Compound  Space group  Case  Method  Remark  γ_surf [J m-2]
ZrAg5  P4/mmm  (110) surface, 4.1 Å film  GGA-PBEsol  -  1.31
VRu₃  #221  (1 1 1) surface, 8.7 Å thin film  HSE  doubtful: it includes the strain energy of another functional's geometry  2.29
Li₂O (lithium oxide)  #62  (0 1 0) surface, 4.6 Å thin film  r²SCAN  -  0.90
Co3Pt  I4/mmm  (100) surface, 7.2 Å film  HSE  doubtful: it includes the strain energy of another functional's geometry  1.62
ordered Hf₀.₅Zr₀.₅Ga  #109  (1 1 0) surface, 5.4 Å thin film  TM  doubtful: it includes the strain energy of another functional's geometry  1.94
SrNiTeO6  P312  (11-20) surface, 7.5 Å film  SevenNet-0 (machine-learned potential)  -  0.82
LuBiO₃  #161  (112̄0) surface, 5.9 Å thin film  r²SCAN  -  0.77
Sr₄AuGa  #123  (1 1 0) surface, 10.9 Å thin film  SOGGA  doubtful: it includes the strain energy of another functional's geometry  0.53
Pd₂AgSn₈  #12  (1 0 0) surface, 8.2 Å thin film  TM  doubtful: it includes the strain energy of another functional's geometry  0.79
FeSi-type PdGa  -  (0 0 1) surface, 14.6 Å thin film  PET-OMat-S (machine-learned potential)  -  1.04
Cu₂HgGeS₃Se  #8  (0 1 0) surface, 7.8 Å thin film  GGA-PBEsol  -  0.50
Ti₂Ir₃Sn₂  #160  (112̄0) surface, 8.8 Å thin film  PET-OMat-S (machine-learned potential)  -  1.35
ordered Zr₀.₅Ti₀.₅Si₂  #51  (1 1 0) surface, 7.6 Å thin film  PET-OMAD-S (machine-learned potential)  -  1.79
Y₃Al  #221  (1 1 1) surface, 8.2 Å thin film  GGA-PBEsol  -  1.15
TiSn₂  #70  (0 1 0) surface, 9.7 Å thin film  GGA-PBEsol  -  1.06
Ca₂AgN  #63  (0 0 1) surface, 7.3 Å thin film  PET-OMAD-S (machine-learned potential)  -  0.59
La₄Ag₃Sn  #139  (1 0 0) surface, 10.8 Å thin film  HSE  doubtful: it includes the strain energy of another functional's geometry  0.77
MgHf2C  R-3m  (11-20) surface, 6.5 Å film  SevenNet-0 (machine-learned potential)  -  1.67
KSrSb  #194  (112̄0) surface, 11.5 Å thin film  MACE-MPA-0 (machine-learned potential)  -  0.42
PdCu  #166  (112̄0) surface, 9.4 Å thin film  MACE-MPA-0 (machine-learned potential)  -  1.54
TiNi₃Zn₂  #164  (101̄0) surface, 7.1 Å thin film  r²SCAN+rVV10  -  2.38
Sr₂Zn₃  #64  (1 1 0) surface, 7.4 Å thin film  GGA-PBEsol  -  0.68
ZrNbGa  #139  (1 0 0) surface, 5.7 Å thin film  r²SCAN+SOC  doubtful: it includes the strain energy of another functional's geometry  2.30
LiScSi₂O₆ pyroxene  #15  (0 0 1) surface, 10.1 Å thin film  HISS  doubtful: it includes the strain energy of another functional's geometry  1.43
AgIn₂Te₃I  #8  (0 1 0) surface, 11.1 Å thin film  AM05  doubtful: it includes the strain energy of another functional's geometry  0.32
Heusler ErPd₂In  -  (1 1 0) surface, 4.7 Å thin film  GGA-PBEsol  -  0.92
CaMg5Se6  C2/m  (010) surface, 17.6 Å film  N12  doubtful: it includes the strain energy of another functional's geometry  0.80
pyrite palladium pernitride  -  (0 0 1) surface, 7.3 Å thin film  MACE-MPA-0 (machine-learned potential)  doubtful: the cells may differ in a second way, such as a distortion that only some of them made, so their differences needn't come from the stated change  -0.51
Sc₂N  #141  (0 0 1) surface, 11.8 Å thin film  SCAN+rVV10  doubtful: it includes the strain energy of another functional's geometry  1.46
Mg₅Pd₄In₄  #87  (1 1 0) surface, 8.6 Å thin film  HISS  doubtful: it includes the strain energy of another functional's geometry  0.79
CrPt₅  #123  (1 1 0) surface, 3.8 Å thin film  PET-OMat-S (machine-learned potential)  -  2.02
Ta₃Pd  #65  (1 0 0) surface, 3.4 Å thin film  PET-OMat-S (machine-learned potential)  -  2.45